Simulation summary

crystal & symmetry & system & functional & remark & result \\
\hline
columbium (Nb) & Im$\bar{3}$m & beryllium interstitial migration & PBEsol on r²SCAN geometries & the same calculation in r2SCAN missed its lab check & energy of the highest saddle above the substitutional guest 1.84 eV \\
CuAu-I ordered In$_{0.5}$Ga$_{0.5}$As & P$\bar{4}$m2 & iridium-for-gallium substitution, atomically ordered alloy, global-minimum geometry for each charge state q & r2SCAN & not checked against measurements & lowest principal value of the elastic dipole (positive if it expands the crystal) (charge +1, Fermi level at the valence band top) -3.9 eV; middle principal value of the elastic dipole (positive if it expands the crystal) (charge +1, Fermi level at the valence band top) -2.2 eV; highest principal value of the elastic dipole (positive if it expands the crystal) (charge +1, Fermi level at the valence band top) 3.7 eV \\
CH$_3$CHI adsorbed on the (0001) surface of ruthenium precovered with 0.6 p-cymene per nm² & - & 1.59 nm² cell, cymene: p-cymene & rev-vdW-DF2 & - & net Bader charge on the adsorbate -0.07 e; work function change on adsorption -0.11 eV; highest harmonic wavenumber of the adsorbate 3027 cm-1 \\
HfZrO4 & Pc & La on Zr's site next to Ti on Hf's site, polar orthorhombic phase, Hf and Zr in alternate (001) planes, charge 0, spin 1/2, about C1 symmetry, nucleus: O with 1 Ti at 1.92 Å, 1 O at 2.13 Å, 1 Zr at 2.13 Å and 1 La at 2.39 Å, 2.13 Å from the atom with the most spin & r²SCAN on HSE06 geometries & a lower, rearranged state exists & quadrupole coupling eQVzz/h of ¹⁷O -5.86 MHz; net spin on the atom (in its Voronoi cell) 0.388 electrons \\
reaction MoI* → Mo* + I* on Mo/Si-terminated tetragonal MoSi2(110) & - & - & rev-vdW-DF2 & this method missed its lab check & activation barrier from the adsorbed reactant 0.71 eV \\
amorphous InGaO_x (In/Ga = 2/1) & - & O atom (bonded to 3 In and 1 Ga; 2.87 Å from the defect) at an O vacancy with one H 4.3 Å away (charge -1; as H on metal; the missing O was bonded to 2 In and 1 Ga; the metals nearest to the vacant site are In at 1.8 Å, In at 2.0 Å, In at 2.2 Å, In at 2.3 Å and In at 3.8 Å) & HSE06 on r²SCAN geometries & such values missed their lab check; a learned potential made the glass; it may ionize in a larger cell; metals trap two of the electrons, and in HSE06 such forms are almost never as stable as charge +1 & quadrupole coupling C_Q of ¹⁷O 4.10 MHz \\
2H-aluminium nitride & - & native nitrogen interstitial complexed with a silicon-for-aluminum substitution, charge -1, spin 1/2, about C1 symmetry, nucleus: N with 3 Al at 1.84 to 1.95 Å and 1 Si at 1.85 Å, 1.85 Å from the atom with the most spin & HSE06 & this charge is never the stable one; the sign means little, as η is near 1 & quadrupole coupling eQVzz/h of ¹⁴N -1.26 MHz; field-gradient asymmetry η 0.98 \\
gallium(III) antimonide (GaSb) & F$\bar{4}$3m & interstitial H at the core of the 30° Shockley partial dislocation with Ga core atoms, Burgers vector 1/6⟨112⟩, line along ⟨110⟩, glide plane (111), core structure: glide set, with its core atoms paired along the line, one defect per 17.3 Å of line & r2SCAN & this method missed its lab check in Si; includes the potential of a charged line, which depends on the cell & binding energy to the dislocation (positive if they attract, charge +1) 1.31 eV \\
dissociation of adsorbed CHNH$_2$ into CNH$_2$* and H* on Al-terminated ZrAl$_3$(110) (D0₂₃ structure) & - & - & r²SCAN+rVV10//rev-vdW-DF2 & not checked against measurements & reaction energy (each species adsorbed separately) 0.23 eV \\
amorphous InGaO_x (In/Ga = 1/5) & - & Ga atom (bonded to 4 O; to 5 O without the defect; 2.36 Å from the defect) at an O vacancy (charge +2; the missing O was bonded to 1 In and 2 Ga; nearest metals Ga at 2.4 Å, Ga at 2.6 Å, In at 2.6 Å, In at 3.0 Å and Ga at 3.1 Å) & r2SCAN & not checked against measurements; a learned potential made the glass; includes a lasting rearrangement of the glass; without the cell's charged background, about 0.2 eV higher per unit of positive charge; with the core hole its sign may differ & initial-state Ga 1s binding-energy shift (relative to its element's mean in the defect-free film) 0.18 eV; initial-state Ga 1s binding-energy shift (relative to the same atom without the defect) 0.19 eV \\
α-cristobalite SiO$_2$(101) surface with 4.9 single silanol groups per nm² & - & Si atom (in CH5O3Si; bonded to H, O and C, and to O of the surface) of the adsorbed product of the step O-SiH2Me* + O3 → O-SiHMe(OOOH)* (earlier: SiH3Me binds at O-H and loses H as H2), coverage 0.61 × 10¹⁴ cm⁻² & r²SCAN ΔSCF on r²SCAN+rVV10 geometries & its lab check passed, but had no case like this; the product may have lower forms & core-level Si 2p3/2 binding energy (from the vacuum level of the adsorbate-free surface, calibrated to one measured line) 107.45 eV; core-level Si 2p3/2 binding-energy shift (relative to the substrate's own line) -1.19 eV; initial-state part of the Si 2p3/2 shift (relative to the substrate's own line) -1.12 eV; final-state (screening) part of the Si 2p3/2 shift (relative to the substrate's own line) -0.07 eV \\
clean bixbyite-type In$_2$O$_3$(111) & - & etch step *OH + *OH → *O + H2O(g) (H2O forming from OH and a neighbouring OH; once the site has reacted with 2 HCl), simulation cell of 1.78 nm² & RPBE//r²SCAN+rVV10 & not checked against measurements; a better way to the gas may need less; the initial surface may have a lower form & overall barrier (largest rise from any state to a later one, desorption included) 1.91 eV \\
hydrogen interstitial near the interface between orthorhombic Hf$_{0.5}$Zr$_{0.5}$O$_2$(100) and amorphous SiO$_2$ & - & 6.4 Å into the amorphous SiO2 from interface 1, bonded to 1 O at charge +1, bonded to 1 Si at charge -1, Fermi level at the VBM of orthorhombic Hf0.5Zr0.5O2, against H2 molecules & HSE06 & one site in one model; its depth differs with its charge; not checked against measurements & formation energy (charge -1) 6.10 eV \\
amorphous InGaO_x (In/Ga = 1/2) & - & O atom (bonded to 1 In and 3 Ga at 1.88 to 2.33 Å), sample 3, generated by quenching, no defect introduced & LAK on r²SCAN geometries & such values missed their lab check; a learned potential made the glass & quadrupole coupling C_Q of ¹⁷O 1.85 MHz \\
reaction TiCpCl3* → TiCl3* + (Cp)* on Al-terminated Al3Ti(110) precovered with 17.1 H per nm² & - & in-plane cell area 1.4 nm² & harmonic transition-state theory on RPBE//rev-vdW-DF2 & the layer rearranges into a higher form than its reference, and a lower one may exist; the search may have missed a lower arrangement of the layer; the path may rise further; only an estimate, as no saddle converged; may be too fast, as any rise to the separated fragments isn't counted; the reactant is unbound in this method, so this means little & log10 of the forward rate constant in s⁻¹ (200 °C) -3.1; log10 of the forward rate constant in s⁻¹ (300 °C) -0.3; log10 of the forward rate constant in s⁻¹ (400 °C) 1.6 \\
aluminum monophosphide (AlP) & F$\bar{4}$3m & Zn_Al substitutional defect at a 30° Shockley partial with Al core, Burgers vector 1/6⟨112⟩, line along ⟨110⟩, glide plane (111), core structure: glide set, with its core atoms paired along the line, one defect per 15.5 Å of line & HSE06 on r²SCAN geometries & the same calculation in r2SCAN missed its lab check in Si; includes the potential of a charged line, which depends on the cell & binding energy to the dislocation (positive if they attract, Fermi level 1.21 eV above the valence band) 1.32 eV; binding energy to the dislocation (positive if they attract, Fermi level 2.28 eV above the valence band) -0.02 eV \\
indium gallium zinc oxide (InGaZnO$_4$) & P2/m & zinc-on-gallium antisite complexed with a tungsten-for-indium substitution, Ga and Zn ordered in rows, charge +1, spin 1/2, on the In site with 6 O at a mean 2.19 Å, about C1 symmetry, nucleus: Ga with 5 O at 1.84 to 2.12 Å, 3.63 Å from the atom with the most spin & PBEsol on HSE06 geometries & the isotropic part lacks core polarization & isotropic ⁶⁹Ga hyperfine coupling a 33.8 MHz; axial ⁶⁹Ga hyperfine coupling b (A∥ = a + 2b) 1.62 MHz \\
aqueous Ge(SiH$_3$)$_2$(OH)-SiH$_3$ + NH$_2$O⁻ reaction (Ge–Si cleavage, SiGe cluster model) & - & microsolvated by 3 extra waters, 1 mol/L etchant, associative route & ωB97M-V/SMD//B3LYP-D4 & this method missed its lab check; no saddle was found, so a constrained structure stands in for it & Gibbs energy of the second transition state relative to the separated reactants (Ge-Si breaks, 25 °C) 84.3 kJ/mol \\
HfO2 & Pca21 & W on Hf's site, charge -3, spin 1/2, about C1 symmetry, nucleus: O with 3 Hf at 2.03 to 2.15 Å, 3.11 Å from the atom with the most spin & r²SCAN on HSE06 geometries & the electron may be partly the host's own; in a test radical the isotropic part was over 25% off the all-electron value & isotropic ¹⁷O hyperfine coupling a -16.0 MHz; axial ¹⁷O hyperfine coupling b (A∥ = a + 2b) -3.61 MHz \\
gas-phase reaction Hf(CH3)2Cp2 + Si(CH3)(OSiH3)3 → Hf(CH3)3Cp + Si(OSiH3)3(cyclo[CHCHCHCHCH]) & - & second reactant: a molecular model of a methyl; surface modeled: a low-k organosilicate & PW6B95-D3(BJ)//ωB97X-D3(BJ) & not checked against measurements & reaction enthalpy at 298 K 192.6 kJ/mol \\
CH$_3$CHNCH$_3$ on the Al-terminated (10$\bar{1}$1) surface of Ni$_2$Al$_3$ & - & - & RPBE//rev-vdW-DF2 & the same calculation in rev-vdW-DF2 missed its lab check & adsorption energy (negative if bound) -1.36 eV; formation energy (against CH4(g), NH3(g) and H2(g)) 2.45 eV \\
Pt(111), with a quarter layer of O in fcc hollows (2×2) & - & C atom (in C8H10O2Ru; bonded to 3 C and Ru; one of 2 alike) of the adsorbed product of the step Ru(dmbd)(CO)3 → Ru(dmbd)(CO)2* + CO* (dmbd = 2,3-dimethylbutadiene), coverage 0.94 per nm² & r²SCAN ΔSCF on r²SCAN+rVV10 geometries & its lab check passed, but had no case like this; the program warned about the relaxation's electronic state; the product may have lower forms & core-level C 1s binding energy (from the Fermi level, calibrated to one measured line) 284.71 eV \\
(Y, W) co-doped rutile TiO$_2$ with 2 Y and 1 W on Ti sites in 16 formula units & - & space group P1, lowest-energy configuration sampled, fully relaxed at zero pressure, a ≤ b in the parent rutile frame & LDA & not checked against measurements; the rutile cell can't hold a distortion that may lower it; the cell is polar, so this may be a frozen ferroelectric's response; undoped rutile TiO2 comes out much too soft; includes local shifts around the defects & ionic polarization from formal charges 8.0 μC/cm² \\
amorphous phase of In-Ga-Zn-O with 1:1:4 cation stoichiometry & - & O vacancy holding one H (charge -1; with two electrons trapped on metals) & r2SCAN & not checked against measurements; a learned potential made the glass; without the cell's charged background, about 0.2 eV higher per unit of positive charge; with the core hole its sign may differ; most sites may ionize in a larger cell; some sites include a lasting rearrangement of the glass; most sites are probably less stable than at charge +1 & initial-state O 1s binding-energy shift (averaged over the O within 4 Å of the defect, relative to the same atoms without it, mean over 22 sites) -0.08 eV; initial-state O 1s binding-energy shift (averaged over the O within 4 Å of the defect, relative to the same atoms without it, lowest of 22 sites) -0.18 eV; initial-state O 1s binding-energy shift (averaged over the O within 4 Å of the defect, relative to the same atoms without it, highest of 22 sites) 0.13 eV \\
aluminium arsenide (AlAs) & F$\bar{4}$3m & Cu_Al substitutional defect at a 90° Shockley partial with Al core, Burgers vector 1/6⟨112⟩, line along ⟨110⟩, glide plane (111), core structure: glide set, with the double-period reconstruction, one defect per 16.1 Å of line & dielectric-dependent r²SCAN hybrid on r²SCAN geometries & the same calculation in r2SCAN missed its lab check in Si; includes the potential of a charged line, which depends on the cell & binding energy to the dislocation (positive if they attract, Fermi level at mid-gap, charge +2 at the core and -1 in the bulk) 1.74 eV \\
silicon vacancy close to the Si(001)/HfSiO$_4$ interface & - & interface 1: upper (001) face of Si next to HfSiO$_4$, distance into Si: 8.6 Å, site coordination: 4 Si & TASK & one site in one model; the defect moves or rebonds away from this site; not converged with the cell's size; the same calculation in HSE06 missed its lab check & effective correlation energy U (charge 0) 0.68 eV; effective correlation energy U (charge -1) 0.37 eV \\
amorphous phase of In-Ga-Zn-O with 1:4:1 cation stoichiometry & - & Ga atom (with a share of the trapped electrons; neighbours O at 1.86, 1.87 and 2.00 Å; nearest metal Ga at 2.47 Å; 1.52 Å from the defect) at an O vacancy (charge 0; the missing O was bonded to 3 Ga; nearest metals Ga at 1.5 Å, Ga at 1.7 Å, Ga at 2.5 Å, Ga at 3.3 Å and Ga at 3.5 Å) & r2SCAN & not checked against measurements; a learned potential made the glass; with the core hole its sign may differ & initial-state Ga 1s binding-energy shift (relative to its element's mean in the defect-free film) 0.03 eV; initial-state Ga 1s binding-energy shift (relative to the same atom without the defect) 0.03 eV \\
formation of COOH* and H* from HCOOH* on the Ir(211) slab with EtCp preadsorbed at a surface density of 1.6 nm⁻² & - & in-plane cell area 1.82 nm² & harmonic transition-state theory on rev-vdW-DF2 & this method missed its lab check on clean surfaces' barriers & log10 of the forward rate constant in s⁻¹ (200 °C) 9.6; log10 of the forward rate constant in s⁻¹ (300 °C) 10.1; log10 of the forward rate constant in s⁻¹ (400 °C) 10.5; log10 of the backward rate constant in s⁻¹ (300 °C, per site at unit coverages) 0.6 \\
amorphous phase of In-Ga-Zn-O with 3:2:1 cation stoichiometry & - & O atom (bonded to 3 In and 1 Ga; 2.75 Å from the defect) at an O vacancy holding two H (charge +2; as one H on metal and a hydroxyl; the missing O was bonded to 3 In and 1 Ga; nearest metals In at 2.1 Å, In at 2.2 Å, Ga at 2.4 Å, In at 2.4 Å and Ga at 3.7 Å) & HSE06 on r²SCAN geometries & such values missed their lab check; a learned potential made the glass & quadrupole coupling C_Q of ¹⁷O -1.61 MHz \\
short-circuited Pt(111)/wurtzite AlN(0001)/Pt(111) capacitor & - & 8 cation planes thick, fcc Pt strained to fit the film, single domain, with 1/3 F added for each outermost cation at its top interface, polarized away from the top interface, planes counted from the interface that the polarization points away from & r²SCAN+rVV10 & not checked against measurements; an interface reacted & mean cation Bader charge in cation plane 1 2.41 e; mean cation Bader charge in cation plane 2 2.40 e; mean cation Bader charge in cation plane 3 2.40 e; mean cation Bader charge in cation plane 4 2.40 e; mean cation Bader charge in cation plane 5 2.40 e; mean cation Bader charge in cation plane 6 2.40 e \\
N_O at the 90° head-to-tail (101) DW in tetragonal PbTiO$_3$ & - & charge state -1, defect at fractional coordinates (0.5, 0.5, 0) of the nonpolar parent cell, one defect per 89 Å² of domain wall & HSE06 on r²SCAN+rVV10 geometries & not checked against measurements; the periodic cell distorts the wall's potential step; uncorrected for its images' field, which can attract the wall & binding energy to the wall (positive if they attract) 0.039 eV; size of its energy difference between the two domains 0.027 eV \\
post-reaction complex for the gas-phase ligand metathesis SnH$_2$Cl$_2$ + AlH$_3$ → SnH$_3$Cl + AlH$_2$Cl & - & multiplicity: singlet & PW6B95-D3(BJ)//ωB97X-D3(BJ) & not checked against measurements & enthalpy at 298 K relative to the separated reactants -138.5 kJ/mol \\